First-principles data

Ir(cyclo[CH2CHCHCHCHCH])(methylcyclopentadienyl)* → Ir(methylcyclopentadienyl)* + cyclo[CH2CHCHCHCHCH]* on the Ir(100) surface by rev-vdW-DF2 (remark: the barrier may be too low, as DFT didn't follow the whole path) => Ir-C bond length in the transition state (breaking bond) 3.31 Å, magnitude of the TS imaginary frequency with the slab atoms held fixed 50 1/cm, net QTAIM charge on the adsorbate in the transition state -0.35 e, ZPE correction to Ea,fwd -0.01 eV
surface reaction Al(CH3)2* + ZrI4* → Al(CH3)2I* + ZrI3* on Al-terminated D0_23-ZrAl3(110) by harmonic transition-state theory on optB88-vdW//rev-vdW-DF2 (remark: the same calculation in rev-vdW-DF2 missed its lab check on barriers; close to its periodic image, so may depend on the cell's size; only an estimate, as no saddle converged) => common logarithm of the rate constant of the forward reaction in s⁻¹ per site, at 200 °C and unit coverages 6.0, common logarithm of the rate constant of the forward reaction in s⁻¹ per site, at 300 °C and unit coverages 7.0, common logarithm of the rate constant of the forward reaction in s⁻¹ per site, at 400 °C and unit coverages 7.8, lg(k_rev/s⁻¹) at 300 °C, site-normalised, unit coverages 9.5
tetragonal (P42/nmc) phase of HfO2 doped with Eu on 18.8% of cation sites, with 4.69% of the O sites vacant for charge compensation, stress-free, one quasi-random Hf26Eu6O61 cell by DFT (LDA) (remark: not checked against measurements; the tetragonal cell is distorted, and is tetragonal only on average; nearer to cubic than to tetragonal; 4f levels left out) => calculated electronic band gap (counting any defect levels) 4.00 eV
Zn2SnO4 (P4122):Cl_O 6.25%, 3.1×10²¹ cm⁻³, periodic array of neutral dopants, site beside 3 Zn and 1 Sn, at the undoped r2SCAN lattice, no spin-orbit coupling by DFT (r2SCAN) (remark: not checked against measurements) => shift on doping of the fourth-lowest level into which the valence band edge splits 0.049 eV, spectral weight of the fourth-lowest level into which the valence band edge splits 30 %
pre-reactive complex for gas-phase ligand exchange between Ni(CH2CHCH2)2 and Ga(CH3)3 to form Ni(CH2CHCH2)(CH3) and Ga(CH2CHCH2)(CH3)2, singlet by PBE0-D3(BJ)//ωB97X-D3(BJ) (remark: not checked against measurements) => enthalpy change from the free reactants at 298 K -17.3 kJ/mol
Ge_Al in an amorphous-Al2O3 stack between Mo(110) electrodes carrying 6.2×10¹⁴ additional O per cm², 2.4 Å from the electrode's outer plane at interface 1, at a site bonded to 5 O, 8.9×10¹³ per cm² by LAK (remark: one site in one model; includes a wider rearrangement of the stack; not checked against measurements) => formation energy at the electrode's Fermi level (against Ge and fcc Al) 3.88 eV
α-cristobalite SiO2(101) surface with 4.9 single silanol groups per nm², band of the antisymmetric deformation of CH3 bonded to Si (6 modes per cell) at the reacting site before the step O-SiMe3* + [AlMe2(OiPr)]2 → O-Al2Me3(OiPr)2* + SiMe4 (earlier: SiMe3(NMe2) binds at O-H and loses NMe2 as HNMe2), 1.6 nm² cell by rev-vdW-DF2 (remark: not checked against measurements) => IR intensity per cell with the field normal to the surface 9.2 km/mol
gas-phase dissociative electron attachment e⁻ + LaEt3 → LaEt2⁻ (rearranged) + C2H5 by B2GP-PLYP-D3(BJ)//ωB97X-D3(BJ) (remark: not checked against measurements) => thermochemical threshold Eth(0 K) 2.08 eV
amorphous In-Zn mixed oxide with a molar In-to-Zn ratio of 1:2, In atom (bonded to 5 O; 3.23 Å from the defect) at interstitial H (charge +1; as a hydroxyl; nearest metals Zn at 2.3 Å, In at 2.7 Å, Zn at 2.8 Å, In at 2.9 Å and Zn at 3.0 Å) by DFT (r2SCAN) (remark: such values missed their lab check, which had only other elements; a learned potential made the glass; includes a lasting rearrangement of the glass) => ¹¹⁵In nuclear quadrupole coupling constant (C_Q) 227 MHz, quadrupolar asymmetry 0.70
fluorinated m-ZrO2(-111), F areal density 18.0 × 10¹⁴ cm⁻², reaction Zr* + 4 F* + HNMe2(g) → Zr vacancy + ZrF3(NMe2)(g) + HF(g) at a top Zr atom (originally bonded to 6 F; already out on the surface, 6.4 Å from its lattice site), in a rebuilt form of the surface, 1.33 nm² cell by ωB97M-V//r²SCAN+rVV10 (remark: r2SCAN+rVV10 missed its lab check on which materials etch; the surface has many rebuilt forms, and lower ones may exist; the surface is metastable, as it has a lower form) => total reaction energy per atom removed 3.68 eV
atomic Si adsorbed on Ru/Si-terminated CsCl-type RuSi(110) precovered with 6.2 C per nm², 0.97 nm² cell by RPBE//rev-vdW-DF2 (remark: the same calculation in rev-vdW-DF2 missed its lab check on clean surfaces; the surface itself rearranges; may include a further rebuilding of the surface) => formation energy relative to SiH4(g) and H2(g) 0.40 eV, shift in adsorption energy vs. the clean surface (positive if weaker) 0.13 eV
amorphous In-Ga oxide (In:Ga = 1:5), O atom (bonded to 2 Ga; 3.91 Å from the defect) at an O vacancy holding two H (charge +2; as one H on metal and a hydroxyl; the missing O was bonded to 3 Ga; nearest metals Ga at 1.8 Å, Ga at 2.1 Å, Ga at 2.1 Å, Ga at 3.1 Å and Ga at 3.6 Å) by DFT (r2SCAN) (remark: not checked against measurements; a learned potential made the glass; without the cell's charged background, about 0.2 eV higher per unit of positive charge; with the core hole its sign may differ) => initial-state O 1s core-level binding energy shift relative to the O average in the defect-free film -0.36 eV, initial-state O 1s core-level binding energy shift relative to the same atom in the defect-free structure 0.04 eV